Simulation summary

Within r²SCAN, Au3Cu2In (Cmmm) is found to have a calculated E_gap of 0.00 eV.
Within vdW-DF2, the (110) surface of IrPt8 (I4/mmm) (17.6 Å film) is found to have a calculated E_gap of 0.00 eV.
Within HSE12s, the (100) surface of Zn4O3S (I-42m) (11.9 Å film) is found to have a calculated E_gap of 1.12 eV.
Within HSEsol, orthorhombic W2Co2Cu3Ni (Fmmm) (remark: doubtful: it relaxed to a cell whose proportions differ from the given one's by over 8%) is found to have a calculated E_gap of 0.00 eV.
Within HSE, the (100) surface of FeRhNi2 (I4/mmm) (8.9 Å film) is found to have a calculated E_gap of 0.00 eV.
triclinic ordered Cs0.5Rb0.5Hg (P-1) was studied in GGA-PBEsol, where its calculated E_gap equals 0.00 eV.
A (001) slab of monoclinic Au5In2 (C2/c) (t_film = 11.3 Å) was studied in HSE, where its calculated E_gap equals 0.00 eV.
The (010) surface of alpha-HGaO2 (Pnma) (7.4 Å film) was studied in HSE, where its calculated E_gap equals 4.37 eV. When HGaO2 (α, Pnma) is measured, the optical gap is 5.27 eV (direct allowed transition, sol-gel dip-coated film on quartz, UV-VIS absorption).
Within GGA-PBEsol, the (001) surface of CsTiTe2 (C2/c) (11.8 Å film) (remark: doubtful: the gap is so narrow that the bands may be crossed or inverted) is found to have a calculated E_gap of 0.13 eV.
A (001) slab of tetragonal Ti8Nb (I4/mmm) (t_film = 4.0 Å) was studied in r²SCAN, where its calculated E_gap equals 0.00 eV.
Within r2SCAN+SOC, the (100) surface of NbMo (P4/nmm) (9.0 Å film) is found to have a calculated E_gap of 0.00 eV.
Within optB88-vdW, rhombohedral ordered Hf0.5Ti0.5N (R-3m) is found to have a calculated E_gap of 0.00 eV.